First-principles data

When NbRuGe (P-6m2) is calculated with PET-MAD-S 1.6 (machine-learned potential), the shear modulus (Hill average) is 62.22 GPa, the Young's modulus (Hill average) is 168.2 GPa, the elastic constant C11 is 315.4 GPa, the elastic constant C12 is 202.2 GPa, the elastic constant C13 is 91.89 GPa and the elastic constant C33 is 319.1 GPa.
We ran DFT-PBEsol on AsB<sub>2</sub>P (P-4m2, No. 115) ([100], [001] shear strain component = +3%) and found that its energy relative to the unstrained cell is 5.849 meV/atom and its shear stress is 4.970 GPa.
Measurements on MgS (rock salt, Fm-3m) find a static permittivity of 11. When zincblende magnesium monosulfide is calculated with DFT-PBEsol, the static dielectric constant is 7.
We ran HISS on GaGe<sub>2</sub>Ni<sub>9</sub> (P-3m1, No. 164) (remark: doubtful) and found that its volume is 11 Å³/atom.
We ran mBEEF on RbAu3Te2 (P-3m1) (remark: doubtful: it relaxed to a cell whose proportions differ from the given one's by over 8%) and found that its mean electron effective mass is 0.52 m_e.
When AsMg<sub>4</sub>P<sub>2</sub>Rb (P4/mmm, No. 123) is calculated with PET-OMat-S (machine-learned potential), the formation energy is -0.6 eV/atom.
When Na2Li2Cl3Br (P4/mmm) is calculated with BEEF-vdW, the formation energy is -1.9 eV/atom.
We ran DFT (r2SCAN) on BaS<sub>6</sub>Sn<sub>2</sub>Sr (Amm2, No. 38) and found that its formation energy is -1.3 eV/atom.